First-principles data

Compound & Symmetry & Case & Functional & Remark & Result \\
\hline
WMoO$_6$ & Cmm2 & optimized from Cmm2 structure 1 & PBE & doubtful & electron effective mass m* 0.40 m₀ \\
Pb$_2$HgS$_2$Se & P3m1 & - & GW (G0W0 from PBE) & - & calculated minimum direct band gap 0.855 eV \\